Computed values

At the GGA-PBEsol level, Co replacing Cu in Cu₂YCa₂ (P4/mbm, No. 127) (1 out of 12) shows a density of states within about 0.4 eV of the Fermi level of 0.781 states/eV per atom.
At the GGA-PBEsol level, V2Ru2Ga (Cmcm) shows an elastic Debye temperature of 481.5 K.
According to HSE06+D3(BJ), Sb (antimony) (Imma, No. 74) has a computed band gap of 0.00 eV. Experimentally, Sb (amorphous) has a band gap of 0.1 eV.
According to GGA-PBEsol, a (010) slab of Mg₆SSe₅ (C2/m, No. 12) (11.5 Å thick film) has a surface energy of 0.78 J/m².
According to HSE, a (110) slab of RuMnNbTi (P4mm, No. 99) (10.7 Å thick film) has a computed band gap of 0.00 eV.
At the SCAN+rVV10 level, PtSnO₄ (I4₁md, No. 109) shows a computed band gap of 1.35 eV.
At the GGA-PBEsol level, S replacing N (5-fold site) in CoCaBaN₂ (C2/m, No. 12) (dopant: S, 8.33%) shows a lattice constant a of 12.10 Å, a lattice constant b of 4.984 Å, a lattice constant c of 8.252 Å, a mean distance from the doped site to its 2 nearest neighbours of 2.173 Å and a change in volume per atom of 2.876 %.
At the HSE level, V₂HfCaO₈ (I4̄m2, No. 119) shows a lattice constant a of 6.980 Å, a lattice constant c of 6.105 Å, a density of 5.007 g/cm³, a mean distance to the nearest neighbour of 1.788 Å and a shortest distance between two atoms of 1.696 Å.